Computed values

| Formula | System | Method | Remark | Result |
|---|---|---|---|---|
| a-SiOC with 9% C and no H, with a single Ca interstitial | in the 0 charge state, mean over the most stable site of each cell | r2SCAN meta-GGA | not checked against measurements; the glass is a bond-switching model | solution energy relative to bulk Ca -1.67 eV; incorporation energy relative to an isolated Ca atom -3.77 eV |
| isolated slab with 8 metal-atom layers built from bulk ferroelectric Pca21 ZrO2 in the (011) orientation | polar axis c, in-plane lattice relaxed, with areas as cut, with 1 × (OH⁻ added on the positive face and H⁺ added on the negative face) per 38 Å² cell | LDA on r2SCAN+rVV10 geometries | not checked against measurements; sensitive to the arrangement of H | vacuum level offset ΔE_vac (positive polar face minus negative polar face) 0.69 eV |
| amorphous InGaO_x (In/Ga = 2/1) | O atom (bonded to 3 In at 2.05 to 2.12 Å), pristine structure from quench run 2 | HSE06 on r2SCAN geometries | such values missed their lab check; a learned potential made the glass | C_Q(¹⁷O) 5.51 MHz |
| amorphous In-Ga-Zn oxide (In:Ga:Zn = 4:2:3) | O atom (neighbours Ga at 1.81 Å (which has 4 O), Zn at 2.05 Å (4 O), In at 2.14 Å (6 O)), defect-free, quenched sample 4 | LAK ΔSCF on r2SCAN geometries | not checked against measurements; a learned potential made the glass | O 1s binding energy relative to the average for oxygen in the defect-free film -0.21 eV |
| gas-phase ion-pair formation e⁻ + Ti(NHMe)(OMe)3 → Ti(OMe)3⁻ + NHMe⁺ (rearranged) + e⁻ | - | r2SCAN-D4//ωB97X-D3(BJ) | not checked against measurements | E_th (thermochemical, 0 K) 9.46 eV |
| adsorbed TaCl2 on Si-terminated TaSi2(10-12) | - | rev-vdW-DF2 | - | q_ads (Bader) 0.14 e; change in work function due to adsorption of one adsorbate per 1.53 nm² 0.15 eV; upper end of the adsorbate's harmonic vibrational spectrum 355 cm⁻¹ |
| elementary step NH2NH* + * → NH2* + NH* on Cu(111) | - | harmonic transition-state theory on RPBE//rev-vdW-DF2 | - | log10 of the forward rate coefficient in s⁻¹ at 200 °C 4.2; log10 of the forward rate coefficient in s⁻¹ at 300 °C 5.9; log10 of the forward rate coefficient in s⁻¹ at 400 °C 7.1; log10 of the reverse reaction rate per site in s⁻¹ at unit coverages and 300 °C 0.0 |
| a-HfO2 (6.7 OH/nm²) | reaction O-H* + Hf(NMe2)4 → O-Hf(NMe2)3* + HNMe2 (Hf(NMe2)4 = tetrakis(dimethylamido)hafnium) at a full inhibitor layer of chlorotrimethylsilane (bound by SiMe3Cl + H* → SiC3H9* + HCl; 2.5 per nm²), less one molecule per cell,, surface cell area 1.19 nm² | ωB97M-V//r2SCAN+rVV10 | not checked against measurements; one patch of a glass that a learned potential made | reaction energy with the products still adsorbed, referenced to the separated reactants -2.08 eV; ΔE, separated reactants → separated products -1.67 eV |
| rock-salt MgO | substitutional Cr impurity at the Mg site, charge state +1, 3 unpaired electrons, free-carrier scattering neglected, defect concentration 1 × 10²⁰ cm⁻³ | PBEsol (partly with r2SCAN force constants) + T-matrix and Boltzmann transport | the same calculation in r2SCAN missed its lab check on dopants that give free carriers; leaves out scattering by the defect's spin or reorientation | mean phonon-defect scattering rate at 2 THz (mass perturbation only) 0.15 ns⁻¹; mean phonon-defect scattering rate at 3 THz (mass perturbation only) 0.99 ns⁻¹; mean phonon-defect scattering rate at 4 THz (mass perturbation only) 4.9 ns⁻¹; mean phonon-defect scattering rate at 6 THz (mass perturbation only) 95 ns⁻¹; mean phonon-defect scattering rate at 8 THz (mass perturbation only) 37 ns⁻¹; mean phonon-defect scattering rate at 12 THz (mass perturbation only) 16 ns⁻¹ |
| brookite TiO2 with 4 Al for Ti and 2 O vacancies in 16 formula units | lowest arrangement found, stress-free | DFT (PBEsol) | the same calculation in r2SCAN+rVV10 missed its lab check; these methods wrongly put other TiO2 phases below rutile; the brookite cell's phonons weren't tested | energy with the rutile phase taken as zero -9.8 meV per formula unit |
| a-SiO2 (4.1 OH/nm²) | reaction [C4H10O3P]* + Mo(CO)6 → [C4H10O3P]Mo(CO)5* + CO at a full inhibitor layer of butylphosphonic acid (bound by BuPO3H2 + OH* → PC4H10O3* + H2O; 3.4 per nm²), less one molecule per cell,, surface cell area 1.45 nm² | optB88-vdW//r2SCAN+rVV10 | not checked against measurements; one patch of a glass that a learned potential made; the slab has a lower form | reaction energy with the products still adsorbed, referenced to the separated reactants -0.43 eV |
| addition reaction MoO2F2 + HCl → MoO(OH)ClF2 in the gas phase | - | ωB97M-V//ωB97X-D3(BJ) | not checked against measurements; part of the path wasn't followed, so the barrier may be higher | enthalpic barrier at 298 K from infinitely separated reactants along the singlet reaction path 53.3 kJ/mol |